Computed values

Formula; Case; Theory; Remark; Result
gaseous HfPh(OMe)3; name: trimethoxo(phenyl)hafnium; binary-encounter-Bethe (BEB) theory on Hartree-Fock orbitals with an ωB97M-V threshold; "not checked against measurements; Hartree-Fock's electronic state may differ from DFT's"; "peak electron-impact total ionization cross section (TICS) 29.3 Å²; electron ionization (EI) cross-section peak energy 79 eV"
w-GaN:La with La at 25% of cation sites; stress-free, one quasi-random Ga36La12N48 cell, lowest unconstrained path found for polarization reversal in 48 formula units; r²SCAN+rVV10; -; "V‡ per cation site 27.21 Å^3; c/a ratio at the transition state 1.614; computed E_gap (at the transition state) 1.52 eV"
the reaction MoOCl4* → MoOCl3* + Cl* on Si-terminated tetragonal MoSi2(112) precovered with 19.4 Mo per nm²; 1.24 nm² cell; r²SCAN+rVV10//rev-vdW-DF2; "the same calculation in rev-vdW-DF2 missed its lab check on clean surfaces' barriers; the surface itself rearranges; the layer rearranges into a lower form than its reference; an adsorbed state may be short-lived; it may split as it lands; the saddle has no imaginary mode on a rigid slab; an earlier saddle may be higher"; intrinsic activation energy of the surface step, from the adsorbed reactant 0.05 eV
polar orthorhombic (Pca21) Hf₀.₅Zr₀.₅O₂ with Gd on 6.25% of the cation sites and compensating vacancies on 1.56% of the O sites; (111) film at +1% biaxial strain, one quasi-random Hf15Zr15Gd2O63 cell, uniform polarization reversal with the polar and spacer layers swapping roles; HSE06 on r²SCAN+rVV10 geometries; not checked against measurements; polarization switching barrier 39.3 meV per formula unit
perovskite-structured BaZrO₃; (110) film at -2% biaxial strain, space group Imma; r²SCAN+rVV10; not checked against measurements; "strain energy E_strain relative to the zero-stress cell 57.2 meV per formula unit; average in-plane stress σ_avg (> 0 for tension) -6.4 GPa"
perovskite-structured KNbO₃; (001) film at -2% biaxial strain, space group P4mm; r²SCAN+rVV10; not checked against measurements; "fraction of O character at the top of the valence band 1; Nb-projected weight of the conduction band edge 0.95"
4H-SiC(0001) with 1 ML of H (one atop each surface Si); reaction Si-H* + HfCl4 → Si-HfCl3* + HCl, 0.98 nm² cell; r²SCAN+rVV10; on the hexagonally stacked one of this polytype's two terraces; final-state (FS) bond length of the new Hf–Si bond 2.88 angstrom
amorphous indium gallium oxide (In:Ga = 1:2 in atomic ratio) with interstitial hydrogen; 180-atom sample no. 3; DFT-r2SCAN; "a learned potential made the glass; not checked against measurements"; "mean O-site energy relative to the most stable form identified, over all O sites, +1 charge state 0.82 eV; σE over all O sites, q = +1 0.40 eV"
bare Cu(111); "surface Cu atom (bonded to 9 Cu, and to O of the adsorbate; 0.1 Å above the adsorbate-free surface's top heavy atom; one of 4 alike) beside intact adsorbed O2, coverage 1.14 per nm²"; r²SCAN on r²SCAN+rVV10 geometries; -; "ground-state partial charge on Cu from Bader analysis 0.20 e; final-state partial charge on Cu from Bader analysis, including the charge of the core hole 0.69 e; range of initial-state Cu 2p3/2 core-level shifts among like atoms (max − min) 0.28 eV"
Si(100)-(2×1), with one H on each dimer atom; "Al atom (in C2H6Al; bonded to 2 C, and to Si of the surface) of reacted AlHMe2 (inserted into a surface Si-Si bond), coverage 0.85 per nm²"; r²SCAN+rVV10; other products may be lower; "bond distance R(Al–C) 1.96 angstrom; Al–Si bond length to the surface 2.48 angstrom; height h above the top non-H atom of the adsorbate-free slab 2.2 angstrom"
polar orthorhombic (Pca21) HfO2 with La on 3.12% of the cation sites, Al on 3.12% of the cation sites and compensating vacancies on 1.56% of the O sites; stress-free, one quasi-random Hf30LaAlO63 cell; r²SCAN+rVV10; -; "cell volume normalized per cation site 33.14 Å^3; mean anion polar displacement (fluorite reference) 0.277 angstrom"
clean molybdenum (110) surface; "reaction [C5H7O2]* + Ru(tmm)(CO)3 → [C5H7O2]Ru(tmm)(CO)2* + CO (Ru(tmm)(CO)3 = tricarbonyl(trimethylenemethane)ruthenium) at a full inhibitor layer of acetylacetone (enol) (bound by Hacac → C5H7O2* + ½ H2; 3.3 per nm²), 1.54 nm² cell, gas at 10 Pa"; transition-state theory on optB88-vdW//r²SCAN+rVV10; "not checked against measurements; a higher saddle may lie on the way; an unconfirmed saddle; with estimated vibrations"; "log10 of the site-normalised net rate (s⁻¹) at 150 °C, parallel reactions not considered -27.9; log10 of the site-normalised net rate (s⁻¹) at 250 °C, parallel reactions not considered -23.1; log10 of the site-normalised net rate (s⁻¹) at 350 °C, parallel reactions not considered -19.9"
In-Zn-O in the amorphous phase (In:Zn at. ratio 1:1); "O atom (bonded to 2 In and 2 Zn; 2.78 Å from the defect) at an O vacancy (charge 0; the missing O was bonded to 2 In and 3 Zn; nearest metals Zn at 1.7 Å, In at 2.0 Å, Zn at 2.2 Å, Zn at 2.6 Å and In at 2.6 Å)"; HSE06 on r²SCAN geometries; "such values missed their lab check; a learned potential made the glass"; electric quadrupole coupling constant C_Q of the O-17 nucleus -2.40 MHz
baddeleyite-type HfO₂; Coᵢ, net spin 2 μB at charge +3 and 1 μB at charge +2; DFT-HSE06; -; "(3+/2+) triple donor level above the valence band 1.04 eV; (3+/2+) triple donor level below the conduction band 4.68 eV"
gaseous SnF3Cl; name: chlorotrifluorotin; binary-encounter-Bethe (BEB) theory on Hartree-Fock orbitals with an ωB97M-V threshold; -; peak electron-impact total ionization cross section (TICS) 8.13 Å²
InGaZnO₄ (R3m) containing 3.1×10²¹ cm⁻³ of Ti_Ga defects (25% of Ga sites); crystal with Ga and Zn in separate layers, periodic array of neutral dopants, at the undoped r2SCAN lattice, no spin-orbit coupling; LAK on r²SCAN geometries; "not checked against measurements; dopant states pin the Fermi level, so the carrier count is an estimate"; root-mean-square matrix element for electron scattering by dopants, multiplied by the cell volume, at wavevector transfer 1.12 Å⁻¹ and 2.69 eV from the band edge 41 eV Å³